Calculated properties

rearranged form of fluorinated hexagonal La2O3(0001), with F, after replacing 1.7 O per nm² by 2 F each, reaction O(surface) + 2 HF(g) → 2 F(surface) + H2O(g), 1.20 nm² supercell by HSE06//r²SCAN+rVV10 (remark: not checked against measurements) -> mean reaction energy between zero coverage and this coverage -1.87 eV, mean reaction energy between 0.8 nm⁻² and this coverage -2.20 eV
wurtzite AlN (space group P63mc), B on Al's site next to interstitial N, charge +2, spin 1/2, about Cs symmetry, nucleus: Al with 4 N at 1.85 to 1.90 Å, 2.6 Å from the atom with the most spin by DFT-HSE06 (remark: the isotropic part lacks core polarization) -> ²⁷Al isotropic hyperfine coupling constant -3.29 MHz, axial part b of the aluminum-27 hyperfine interaction (A∥ = A_iso + 2b) 0.61 MHz
•N≡Ga3 center near the Si3N4 interface with polar GaN surfaces, 1.0 Å inside GaN from interface 2, Si3N4/GaN on the (000-1) N face by HISS (remark: one site in one model; a metastable level in HSE06; the defect moves or rebonds away from this site; a nearby site is lower; a lower state of another sort isn't counted; involves a charge at which the stack's own anions bond to each other; the same calculation in HSE06 failed its lab check on Si and SiC) -> E(+1/0) − E_V, with E_V of GaN 2.07 eV
monoclinic HfO2, nearest-neighbor H_i–Ti_Hf pair, M_tot = 1 μ_B at q = 0, M_tot = 0 μ_B at q = -1, metastable state at q = 0 by DFT-r2SCAN (remark: one charge is never the lowest (negative U); from an extrapolated curve; such values missed their lab check) -> Franck–Condon energy E_FC in final charge state -1, from the ground-state geometry of initial charge state 0 2.89 eV
the reaction NH3* → NH2* + H* on Rh(111) precovered with 11.9 F per nm², 1.01 nm² cell by harmonic transition-state theory on rev-vdW-DF2 (remark: this method missed its lab check on clean surfaces' barriers) -> log₁₀ of the forward rate constant k_f (s⁻¹) at 200 °C -13.4, log₁₀ of the forward rate constant k_f (s⁻¹) at 300 °C -8.8, log₁₀ of the forward rate constant k_f (s⁻¹) at 400 °C -5.6
clean Cu2O(111) surface, reacted GaMe3 (split into C2H6Ga (on O) and CH3O (with O from the slab, with no bond to the surface)), at a coverage of 0.81/nm² by r²SCAN on r²SCAN+rVV10 geometries (remark: another termination may be more stable; the surface is metastable, as it has a lower form; includes a rearrangement of the slab; other products may be lower) -> ΔE_vac (adsorbate-covered minus adsorbate-free surface) -0.38 eV
F-terminated Ge(111) with one F per top-layer Ge atom, etch step (*Ge)2GeF2 + HCl(g) → (*Ge)GeClF2 + *GeH (HCl breaking the Ge-Ge back bond; once the site has reacted with 1 F2), 1.25 nm² supercell by HSE06-D3(BJ)//r²SCAN+rVV10 (remark: not checked against measurements; an adsorbed atom starts beneath the surface; other bonds change too) -> energy of reaction, separated reactants to product 0.05 eV
bare, unpassivated NiSi(010) (space group No. 62, Pnma setting, b shortest), F atom (bonded to Ta; F-Ta 1.86 Å; one of 2 alike) of intact adsorbed TaF5, at a coverage of 0.89/nm² by r²SCAN ΔSCF on r²SCAN+rVV10 geometries (remark: not checked against measurements; the thin slab distorts; the surface is metastable, as it has a lower form; partly dissociated, with a bond stretched by over 18%; at best metastable, as a reacted form is lower) -> ΔE_B(F 1s) + Φ(adsorbate-free surface), relative to the average over 5 F bonded to Ta in gaseous TaF5 -3.48 eV, initial-state part of the F 1s shift (relative to F bonded to Ta in gaseous TaF5, a mean over 5 such atoms, after adding the adsorbate-free surface's work function) -0.94 eV, final-state (screening) part of the F 1s shift (relative to F bonded to Ta in gaseous TaF5, a mean over 5 such atoms, after adding the adsorbate-free surface's work function) -2.54 eV